{"formula": "Sc2ZnCoGa4", "sg": "Amm2, No. 38", "xc": "LDA", "DOS within ~0.2 eV of E_F [states/eV per atom]": 0.411}
{"formula": "NbPt3", "sg": "Pmmn, No. 59", "case": "(100) plane strained biaxially by -0.5%", "xc": "r2SCAN", "DOS within ~0.2 eV of E_F [states/eV per atom]": 0.560, "ΔE vs. the undeformed cell [meV atom⁻¹]": 1.231, "direction-averaged in-plane stress σ_ip (positive for tension) [GPa]": -2.454}